First-principles data

Task: estimate the GGA-PBEsol result for polar orthorhombic (Pca21) ZrO2 with Si on 6.25% of the cation sites ((001) film at -2% biaxial strain, one quasi-random Zr30Si2O64 cell, single domain, axis 1 the long one and 3 along the polarization as counted from fluorite) (remark: not checked against measurements).
Answer: piezoelectric tensor element e31 -1.44 C/m2, piezoelectric tensor element e32 -2.71 C/m2, piezoelectric tensor element e15 -0.20 C/m2 and piezoelectric tensor element e24 1.19 C/m2

Q: What does RPBE//r2SCAN+rVV10 give for the reaction N-Hf(NH2)2(NEtMe)* + NH3 → N-Hf(NH2)3* + HNEtMe (co-reactant's ligand exchange; following N-H* + Hf(NEtMe)4 → N-Hf(NEtMe)3* + HNEtMe and then N-Hf(NEtMe)3* + NH3 → N-Hf(NH2)(NEtMe)2* + HNEtMe and then N-Hf(NH2)(NEtMe)2* + NH3 → N-Hf(NH2)2(NEtMe)* + HNEtMe; the grafted Hf is bonded to one NH and one NH2 of the surface) on β-Si3N4(0001) surface with 6.0 NH2/nm² and 6.0 NH/nm² (1.50 nm² cell) (remark: not checked against measurements)?
A: The energy of adsorption before reaction, with negative values for bound states is -0.07 eV, the reaction energy from separated reactants to separated products is -0.46 eV, the ΔE_rxn from the separated reactants to the separated products, at the most favourable site found is -0.33 eV, the product-complex energy relative to the separated reactants (products adsorbed, not yet desorbed) is 0.35 eV and the product desorption energy is -0.81 eV.

Task: estimate the a mean-field microkinetic model on optB88-vdW//rev-vdW-DF2 (worse than guessing on published processes) result for the Rh(C2H4)2(acac)/purge/O2/purge/CH3OH/purge cycle for thermal ALD of Rh on Rh(111) (doses: 10 Pa for 2 s then 100 Pa for 10 s then 100 Pa for 10 s, with 5 s purges, acac: acetylacetonate) (remark: this model missed its lab check; depends on steps whose barriers are unknown; the model has no sink for the precursor's carbon, so any that stays limits growth; self-limited growth).
Answer: net Rh GPC at 100 °C 1.1 atoms/nm², net Rh GPC at 200 °C 3.4 atoms/nm², net Rh GPC at 300 °C 2.5 atoms/nm² and net Rh GPC at 400 °C 2.9 atoms/nm²

Q: What does HISS give for V_O defect in the interface region of HfO2 on Si(001) (2.7 Å into the amorphous HfO2 from interface 1, the upper (001) face of Si against HfO2, at a site bonded to 3 Hf) (remark: one site in one model; one charge is only metastable; a nearby site is lower; a lower state of another sort isn't counted; not converged with the cell's size; a lower structure may be missing; the same calculation in HSE06 missed its lab check)?
A: The +2/+1 trap level above the silicon valence band edge is 1.84 eV and the +2/0 trap level above the silicon valence band edge is 1.69 eV.